DFT results

Calculations on gaseous SnEt3Cl (name: chlorotriethyltin) with PBE0-D3(BJ)//ωB97X-D3(BJ) (remark: not checked against measurements) yield a vertical ionization potential of 8.97 eV, an adiabatic ionisation potential (AIP) of 8.25 eV, an EA_ad of 0.18 eV and an anion VDE of 1.83 eV.
Calculations on gaseous InH(NMe2) (name: (dimethylamido)hydridoindium) with ωB97M-V//ωB97X-D3(BJ) (remark: not checked against measurements) yield a vertical ionization potential of 7.58 eV, an adiabatic ionisation potential (AIP) of 6.45 eV, an EA (vertical) of 1.16 eV, an EA_ad of 1.67 eV and an anion VDE of 1.96 eV.
With r²SCAN-D4//ωB97X-D3(BJ), we obtain for gaseous ScCl (name: scandium monochloride) (remark: not checked against measurements; a ground state's spin is unsure; not a one-electron transition, so may not be a spectrum's first strong band) a vertical ionization potential of 6.49 eV.
With r²SCAN-D4//ωB97X-D3(BJ), we obtain for gaseous Rh(CO)2 (name: dicarbonylrhodium) (remark: not checked against measurements) a vertical ionization potential of 8.35 eV, an EA (vertical) of 1.49 eV, an EA_ad of 2.23 eV and an anion VDE of 2.47 eV.
With B2GP-PLYP-D3(BJ)//ωB97X-D3(BJ), we obtain for gaseous SiH4 (name: silane) a vertical ionization potential of 12.68 eV.
Calculations on gaseous ScCl3 (name: scandium trichloride) with r²SCAN-D4//ωB97X-D3(BJ) (remark: not checked against measurements) yield a vertical ionization potential of 10.90 eV, an adiabatic ionisation potential (AIP) of 10.65 eV, an EA (vertical) of 1.61 eV, an EA_ad of 1.83 eV and an anion VDE of 2.09 eV.
Calculations on gaseous PbI2 (name: lead diiodide) with PBE0-D3(BJ)//ωB97X-D3(BJ) (remark: not checked against measurements) yield a vertical ionization potential of 8.76 eV, an AIE (cation rearranges) of 8.51 eV and an EA_ad of 1.95 eV.
With r²SCAN-D4//ωB97X-D3(BJ), we obtain for gaseous Ga(C5Me5)Me (name: methyl(pentamethylcyclopentadienyl)gallium) (remark: not checked against measurements) a vertical ionization potential of 5.89 eV, an adiabatic ionisation potential (AIP) of 4.95 eV, an EA (vertical) of 0.49 eV, an adiabatic electron affinity (rearranged anion) of 1.32 eV and an anion VDE (rearranged anion structure) of 2.03 eV.
Calculations on gaseous WO2S (name: dioxosulfidotungsten) with CCSD(T)//ωB97X-D3(BJ) (remark: not checked against measurements) yield a vertical ionization potential of 9.85 eV, an adiabatic ionisation potential (AIP) of 9.61 eV, an EA (vertical) of 3.25 eV, an EA_ad of 3.56 eV and an anion VDE of 4.05 eV.
Calculations on gaseous Ta(OEt)2 (name: diethoxotantalum) with r²SCAN-D4//ωB97X-D3(BJ) (remark: not checked against measurements; a ground state's spin is unsure) yield a vertical ionization potential of 6.54 eV, an adiabatic ionisation potential (AIP) of 6.34 eV, an EA (vertical) of 0.13 eV, an EA_ad of 0.20 eV and an anion VDE of 0.28 eV.
With PBE0-D3(BJ)//ωB97X-D3(BJ), we obtain for gaseous CF3SF5 (name: trifluoromethylsulfur pentafluoride) a vertical ionization potential of 13.51 eV.
Calculations on gaseous Ni(CO)2(CNMe) (name: dicarbonyl(methyl isocyanide)nickel) with B2GP-PLYP-D3(BJ)//ωB97X-D3(BJ) (remark: not checked against measurements; the double hybrid and the other functionals disagree; an electronic state is unsure) yield a vertical ionization potential of 8.95 eV.